Calculated properties

An O atom (bonded to 1 In, 1 Ga and 1 Zn; 3.81 Å from the defect) at an O vacancy holding one H (charge -1; as H on metal; the missing O was bonded to 1 In and 3 Zn; nearest metals In at 1.4 Å, Zn at 2.2 Å, Zn at 2.4 Å, Zn at 3.0 Å and In at 3.2 Å) in amorphous InGaZnO4 was studied in r2SCAN (remark: not checked against measurements; a learned potential made the glass; metals trap two of the electrons, and in HSE06 such forms are almost never as stable as charge +1; includes a lasting rearrangement of the glass; without the cell's charged background, about 0.2 eV higher per unit of positive charge; with the core hole its sign may differ), where its initial-state O 1s binding-energy shift (relative to its element's mean in the defect-free film) equals -0.29 eV and its initial-state O 1s binding-energy shift (relative to the same atom without the defect) equals -0.35 eV.

An O atom (bonded to 1 In and 2 Ga; 3.72 Å from the defect) at interstitial H (charge -1; as H on metal; nearest metals Zn at 1.7 Å, Zn at 1.8 Å, In at 2.1 Å, In at 3.1 Å and In at 3.3 Å) in amorphous In-Ga-Zn oxide (In:Ga:Zn = 2:1:1) was studied in r2SCAN (remark: not checked against measurements; a learned potential made the glass; usually not the lowest form at this charge; without the cell's charged background, about 0.2 eV higher per unit of positive charge; with the core hole its sign may differ), where its initial-state O 1s binding-energy shift (relative to its element's mean in the defect-free film) equals -0.31 eV and its initial-state O 1s binding-energy shift (relative to the same atom without the defect) equals -0.04 eV.

An O atom (bonded to 1 In, 1 Ga and 2 Zn; 3.98 Å from the defect) at an O vacancy holding one H (charge +1; as H on metal; the missing O was bonded to 1 In and 2 Ga; nearest metals Ga at 1.9 Å, Ga at 1.9 Å, In at 2.7 Å, Zn at 3.4 Å and In at 3.5 Å) in amorphous In-Ga-Zn-O (In:Ga:Zn = 1:3:2) was studied in r2SCAN (remark: not checked against measurements; a learned potential made the glass; without the cell's charged background, about 0.2 eV higher per unit of positive charge; with the core hole its sign may differ), where its initial-state O 1s binding-energy shift (relative to its element's mean in the defect-free film) equals -0.01 eV and its initial-state O 1s binding-energy shift (relative to the same atom without the defect) equals 0.07 eV.

An O atom (bonded to 2 In and 2 Ga; to 1 In and 2 Ga without the defect; 3.54 Å from the defect) at interstitial H (charge -1; as a hydroxyl; nearest metals Ga at 2.3 Å, In at 2.4 Å, Ga at 2.6 Å, Zn at 2.6 Å and In at 2.6 Å) in amorphous In-Ga-Zn-O (In:Ga:Zn = 1:2:1) was studied in r2SCAN (remark: not checked against measurements; a learned potential made the glass; metals trap two of the electrons, and in HSE06 such forms are almost never as stable as charge +1; includes a lasting rearrangement of the glass; without the cell's charged background, about 0.2 eV higher per unit of positive charge; with the core hole its sign may differ), where its initial-state O 1s binding-energy shift (relative to its element's mean in the defect-free film) equals -0.09 eV and its initial-state O 1s binding-energy shift (relative to the same atom without the defect) equals -0.52 eV.

An O atom (bonded to 2 In and 1 Ga; to 2 In, 1 Ga and 1 Zn without the defect; 3.48 Å from the defect) at an O vacancy (charge +2; the missing O was bonded to 1 In, 1 Ga and 2 Zn; nearest metals Zn at 2.0 Å, Zn at 2.3 Å, In at 2.6 Å, Ga at 2.6 Å and In at 3.3 Å) in amorphous In-Ga-Zn-O (In:Ga:Zn = 3:1:2) was studied in r2SCAN (remark: not checked against measurements; a learned potential made the glass; without the cell's charged background, about 0.2 eV higher per unit of positive charge; with the core hole its sign may differ), where its initial-state O 1s binding-energy shift (relative to its element's mean in the defect-free film) equals 0.07 eV and its initial-state O 1s binding-energy shift (relative to the same atom without the defect) equals -0.39 eV.

An O atom (bonded to 3 In; 3.08 Å from the defect) at interstitial H (charge +1; as a hydroxyl; nearest metals In at 2.7 Å, In at 2.8 Å, In at 2.9 Å, In at 3.0 Å and In at 3.1 Å) in amorphous In-Ga-Zn oxide (In:Ga:Zn = 4:1:1) was studied in r2SCAN (remark: not checked against measurements; a learned potential made the glass; includes a lasting rearrangement of the glass; without the cell's charged background, about 0.2 eV higher per unit of positive charge; with the core hole its sign may differ), where its initial-state O 1s binding-energy shift (relative to its element's mean in the defect-free film) equals -0.57 eV and its initial-state O 1s binding-energy shift (relative to the same atom without the defect) equals -0.13 eV.

Within r2SCAN, an O atom (bonded to 1 Ga and 3 Zn; 3.96 Å from the defect) at an O vacancy holding two H (charge +2; as one H on metal and a hydroxyl; the missing O was bonded to 1 In, 1 Ga and 1 Zn; nearest metals Ga at 2.1 Å, Zn at 2.5 Å, In at 2.7 Å, Zn at 3.3 Å and Ga at 3.5 Å) in amorphous In-Ga-Zn-O (In:Ga:Zn = 1:3:6) (remark: not checked against measurements; a learned potential made the glass; without the cell's charged background, about 0.2 eV higher per unit of positive charge; with the core hole its sign may differ) is found to have an initial-state O 1s binding-energy shift (relative to its element's mean in the defect-free film) of 0.60 eV and an initial-state O 1s binding-energy shift (relative to the same atom without the defect) of 0.23 eV.

Within r2SCAN, an O atom (bonded to 2 In and 1 Ga; 3.23 Å from the defect) at an O vacancy (charge +2; the missing O was bonded to 2 In and 1 Ga; nearest metals In at 2.2 Å, In at 2.2 Å, Ga at 2.3 Å, Ga at 3.5 Å and Ga at 3.5 Å) in amorphous In-Ga oxide (In:Ga = 1:1) (remark: not checked against measurements; a learned potential made the glass; without the cell's charged background, about 0.2 eV higher per unit of positive charge; with the core hole its sign may differ) is found to have an initial-state O 1s binding-energy shift (relative to its element's mean in the defect-free film) of 0.12 eV and an initial-state O 1s binding-energy shift (relative to the same atom without the defect) of 0.28 eV.

An O atom (bonded to 3 In and 1 Zn; 3.08 Å from the defect) at interstitial H (charge +1; as a hydroxyl; nearest metals Ga at 2.4 Å, In at 2.6 Å, Zn at 2.6 Å, Ga at 2.8 Å and In at 3.1 Å) in amorphous In-Ga-Zn-O (In:Ga:Zn = 3:2:1) was studied in r2SCAN (remark: not checked against measurements; a learned potential made the glass; without the cell's charged background, about 0.2 eV higher per unit of positive charge; with the core hole its sign may differ), where its initial-state O 1s binding-energy shift (relative to its element's mean in the defect-free film) equals 0.52 eV and its initial-state O 1s binding-energy shift (relative to the same atom without the defect) equals 0.06 eV.

Within r2SCAN, an O atom (neighbours In at 2.11 Å (which has 4 O), In at 2.19 Å (6 O), In at 2.20 Å (5 O); 3.16 Å from the defect) at an O vacancy holding one H (charge -1; as H on metal; the missing O was bonded to 3 In; nearest metals In at 2.1 Å, In at 2.2 Å, In at 2.4 Å, Ga at 2.9 Å and In at 3.5 Å) in amorphous In-Ga-Zn oxide (In:Ga:Zn = 10:1:1) (remark: not checked against measurements; a learned potential made the glass; it may ionize in a larger cell; metals trap two of the electrons, and in HSE06 such forms are almost never as stable as charge +1; includes a lasting rearrangement of the glass; without the cell's charged background, about 0.2 eV higher per unit of positive charge; with the core hole its sign may differ) is found to have an initial-state O 1s binding-energy shift (relative to its element's mean in the defect-free film) of -0.28 eV and an initial-state O 1s binding-energy shift (relative to the same atom without the defect) of -0.71 eV.

Within r2SCAN, an O atom (bonded to 3 In and 1 Ga; to 2 In and 1 Ga without the defect; 2.28 Å from the defect) at interstitial H (charge -1; as H on metal; nearest metals In at 1.8 Å, Ga at 1.9 Å, In at 2.8 Å, In at 3.0 Å and In at 3.2 Å) in amorphous In-Ga-Zn-O (In:Ga:Zn = 3:1:1) (remark: not checked against measurements; a learned potential made the glass; usually not the lowest form at this charge; without the cell's charged background, about 0.2 eV higher per unit of positive charge; with the core hole its sign may differ) is found to have an initial-state O 1s binding-energy shift (relative to its element's mean in the defect-free film) of 0.03 eV and an initial-state O 1s binding-energy shift (relative to the same atom without the defect) of -0.24 eV.

Within r2SCAN, an O atom (bonded to 2 In and 2 Zn; 2.83 Å from the defect) at an O vacancy holding one H (charge -1; as H on metal; the missing O was bonded to 1 In, 1 Ga and 2 Zn; nearest metals Zn at 1.9 Å, Zn at 1.9 Å, In at 2.5 Å, Ga at 2.9 Å and In at 3.4 Å) in amorphous In-Ga-Zn-O (In:Ga:Zn = 1:1:2) (remark: not checked against measurements; a learned potential made the glass; it may ionize in a larger cell; metals trap two of the electrons, and in HSE06 such forms are almost never as stable as charge +1; includes a lasting rearrangement of the glass; without the cell's charged background, about 0.2 eV higher per unit of positive charge; with the core hole its sign may differ) is found to have an initial-state O 1s binding-energy shift (relative to its element's mean in the defect-free film) of 0.02 eV and an initial-state O 1s binding-energy shift (relative to the same atom without the defect) of 0.21 eV.

An O atom (bonded to 2 In and 2 Zn; 3.63 Å from the defect) at interstitial H (charge -1; as a hydroxyl; nearest metals In at 2.6 Å, In at 2.8 Å, Zn at 2.8 Å, In at 2.9 Å and Zn at 3.0 Å) in amorphous In-Ga-Zn-O (In:Ga:Zn = 4:2:3) was studied in r2SCAN (remark: not checked against measurements; a learned potential made the glass; it may ionize in a larger cell; metals trap two of the electrons, and in HSE06 such forms are almost never as stable as charge +1; without the cell's charged background, about 0.2 eV higher per unit of positive charge; with the core hole its sign may differ), where its initial-state O 1s binding-energy shift (relative to its element's mean in the defect-free film) equals -0.03 eV and its initial-state O 1s binding-energy shift (relative to the same atom without the defect) equals 0.08 eV.

Within r2SCAN, an O atom (bonded to 2 Ga and 1 Zn; 3.09 Å from the defect) at an O vacancy (charge 0; the missing O was bonded to 1 Ga and 2 Zn; nearest metals Zn at 1.4 Å, Ga at 1.5 Å, Zn at 2.2 Å, Ga at 3.2 Å and Ga at 3.5 Å) in a-GaZnO (Ga:Zn = 1:2) (remark: not checked against measurements; a learned potential made the glass; with the core hole its sign may differ) is found to have an initial-state O 1s binding-energy shift (relative to its element's mean in the defect-free film) of -0.24 eV and an initial-state O 1s binding-energy shift (relative to the same atom without the defect) of -0.19 eV.